Simulation summary

r²SCAN predicts that a complex of substitutional Ca on the Al site and substitutional Ca on the Al site in sapphire (alumina) (most stable configuration of each charge state) (remark: the supercell may bias an open shell's anisotropy; not checked against measurements) has a lowest eigenvalue of the elastic dipole tensor in charge state -1, with the Fermi level at the VBM (positive for lattice expansion) of 21.9 eV, an intermediate principal component of the defect elastic dipole in charge state -1, Fermi energy at the valence-band maximum, positive for a defect that expands the host of 43.3 eV and a largest elastic dipole eigenvalue at charge -1, Fermi energy at the valence-band maximum (positive if the lattice expands) of 50.0 eV.
r²SCAN gives Mn substituting for Si at the coincidence interface of C54 TiSi2(001) with Ru(0001) (most stable site, one solute atom per 0.79 nm², matched at 1:3 surface cells, rotated by 29.9°, Ru strained by 2% and 1.4%, with a the shortest axis and c the longest) (remark: an idealized interface, with no sites tried inside the Ru) a d_min(Mn-Si) at the Mn solute of 2.53 Å, a d_min(Mn-Ru) at the Mn solute of 2.60 Å, a d_min(Mn-Ti) at the Mn solute of 2.61 Å, a Bader charge on the Mn solute atom of 0.32 e, a Hirshfeld magnetic moment of the Mn solute of 3.17 μ_B and a Voronoi polyhedral volume of the Mn solute atom of 13.7 Å3.
r²SCAN+rVV10//rev-vdW-DF2 predicts that Al(CH3)2Cl adsorbed on Al-terminated RuAl(100) precovered with 1.9 dmbd per nm² (1.61 nm² cell, dmbd: 2,3-dimethylbutadiene) (remark: the same calculation in rev-vdW-DF2 missed its lab check on clean surfaces) has a surface binding energy of the adsorbate, E_b (negative if bound) of -1.81 eV.
DD-RSH-CAM gives substitutional Ir on the Al site in rhombohedral aluminum fluoride (remark: this charge state isn't settled) a shortest Ir–F separation, defect charge -2 of 1.97 Å, an Ir displacement from the ideal lattice site, charge state -2 of 0.32 Å, a shortest Ir–F separation, defect charge -4 of 2.00 Å and an Ir displacement from the ideal lattice site, charge state -4 of 0.38 Å.